First-principles data

According to HSE06 hybrid DFT, orthorhombic LaSiCN [I2₁2₁2₁, #24] has an E_form of -0.6 eV atom⁻¹.

According to PBE0, Li2CaO2 [P-3m1] has an E_form of -2.3 eV atom⁻¹.